Calculated properties

Zn2In2S5, neutral Zn vacancy (site 1 of 2) in a sheet, 36-atom cell by PBEsol (remark: doubtful) -> total spin moment m$_{s}$ of the cell 0.222 μ_B, largest on-site spin moment 0.310 μ_B
Cu2SiSSe2 (space group Cmc21), (100) surface, 5.7 Å film by LDA (remark: doubtful: it includes the strain energy of another functional's geometry) -> surface energy 0.39 J/m²
LaAuS$_{2}$ (space group #12), (0 1 0) slab, d$_{slab}$ = 9.2 Å by HSE03 (remark: doubtful: it includes the strain energy of another functional's geometry) -> surface energy 0.47 J/m²
NiSn$_{4}$ (space group #125) by PBEsol+DMFT -> largest local d moment surviving at long times in the paramagnet 0.039 μ_B, largest instantaneous d-shell magnetic moment 0.956 μ_B
In$_{4}$Ga$_{2}$AsSb$_{5}$ (space group #156) by HISS -> computed energy of the lowest unoccupied state relative to the highest occupied state 0.174 eV
RbAg$_{2}$Cl$_{3}$, (010) film, ~8 Å thick, indexed on the ordered crystal's axes, outermost Ag replaced by Au by HSE06 -> electron affinity χ 3.76 eV
CaPt6B2 (space group P-31m), neutral Ca interstitial, 27-atom cell by r2SCAN -> maximum displacement of a host atom from its unrelaxed position 0.518 angstrom
Sr2N2I (space group C2/c), P substituting for N, 1 in 12 by LDA -> density of states N(E) averaged over approximately E$_{F}$ ± 0.4 eV 0.421 states/eV per atom
molybdenum(IV) oxide (space group #225) by HSEsol -> computed widest gap in the density of states around E$_{F}$ 2.404 eV, computed energy of the lowest unoccupied state relative to the highest occupied state 2.404 eV, largest on-site spin moment 1.464 μ_B
Sc$_{3}$In$_{2}$Se$_{6}$ (space group #12), (0 1 0) slab, d$_{slab}$ = 11.5 Å by r2SCAN -> E$_{vac}$ − E$_{F}$ 5.07 eV
Mg$_{4}$Au$_{2}$Zn (space group #166), indium substituting for zinc, 1 of 7 replaced by r2SCAN+SOC -> density of states N(E) averaged over approximately E$_{F}$ ± 0.4 eV 0.277 states/eV per atom
K2Li2SeTe (space group P4mm), neutral Se vacancy, 48-atom cell by HSE06 -> computed widest gap in the density of states around E$_{F}$ 2.123 eV